Computed values

compound, symmetry, case, functional, remark, result
interstitially incorporated Mg in amorphous Ti47N33O20, -, "relaxed from the largest voids, mean over sites", PBEsol on r2SCAN geometries, the same calculation in r2SCAN missed its lab check; a learned potential made the glass; the glass settled further at some sites; other atoms move most in some hops; single hops understate the barrier to diffusion, barrier of the easiest single hop 1.23 eV; solution energy at the easiest hop's saddle (against bulk Mg) 0.95 eV
tungstenite (tungsten disulphide), "P6_3/mmc, no. 194", "H interstitial, net spin 1 μB at charge 0 and 0 μB at charge -1", DFT (r2SCAN), "such barriers missed their lab check, and real ones can be far lower", Marcus capture barrier (electron capture at charge 0) 0.03 eV; Marcus capture barrier (hole capture at charge -1) 1.67 eV